Compound & Case & Functional & Remark & Segregation energy from substitutional solution in bulk ruthenium (negative when the solute is bound) [eV] \\
\hline
hafnium impurity at the (11-22)[1-100] symmetric tilt boundary in hexagonal close-packed ruthenium & Ru substitutional site, 1.2 Å off the boundary plane, 1 solute/0.95 nm² & DFT-r2SCAN & this method missed its lab check & -0.20 \\
Nb at the Ru(0001)/TiN(111) coincidence interface with Ti-terminated TiN & substituting on the most open Ru site, one solute atom per 1.01 nm², matched at 16:13 surface cells, rotated by 13.9°, TiN strained by 0.3% and 0.3% & DFT-r2SCAN & not checked against measurements; an idealized interface, with no sites tried inside the TiN & 0.29 \\